compound  space group  functional  electron density-of-states effective mass [m₀]  effective density of states at the conduction band edge at room temperature [cm^-3]  energy separation to the next conduction band of the same spin [eV]  effective mass of holes [m₀]  valence-band density-of-states effective mass [m₀]  valence band effective density of states Nv at room temperature [cm^-3]
PbRuF5  C2/c, No. 15  DFT (r2SCAN)  24  3e+21  0.41  6.6  15  1.4e+21